DFT results

| Crystal | Symmetry | Case | Theory | Volume per atom [Å3/atom] |
|---|---|---|---|---|
| rhombohedral Ba4Ir3O12 | R-3m, rhombohedral | - | r²SCAN | 15.1 |
| hexagonal Ac5RuS4 | P63/mmc, hexagonal | - | r²SCAN | 29.0 |
| trigonal Ti2TaC2As2 | P-3m1, trigonal | - | r²SCAN | 13.7 |
| ZrTi4WO13 | C2/m | - | r²SCAN+rVV10 | 11.9 |
| Zr24Ti8InPb18C16As | P3m1 | - | r²SCAN | 18.8 |
| hexagonal HfNiAs | P-6m2, hexagonal | no spin | r²SCAN | 15.5 |
| orthorhombic HfNbB4 | Cmcm, orthorhombic | - | r²SCAN | 9.5 |
| tetragonal LaTh | P4/mmm, tetragonal | - | r²SCAN | 33.6 |
| tetragonal Re7OsAl8Si8 | I4mm, tetragonal | - | r²SCAN | 13.4 |
| orthorhombic PbMg2Zn7SnTeO16 | C2221, orthorhombic | - | r²SCAN | 11.5 |
| Ba3Nb2VO9 | P63mc | - | r²SCAN | 14.0 |
| rhombohedral TaN2H | R3m, rhombohedral | - | r²SCAN+rVV10 | 10.9 |
| orthorhombic Ti2CuAuSi2 | Pmc21, orthorhombic | - | r²SCAN | 14.6 |
| rhombohedral Zr3Au2C2 | R-3m, rhombohedral | - | r²SCAN | 16.3 |
| cubic Hf6Ni16Ge7 | Fm-3m, cubic | - | r²SCAN | 13.1 |
| trigonal MgZr2Ta3C6 | P-3m1, trigonal | - | r²SCAN | 11.9 |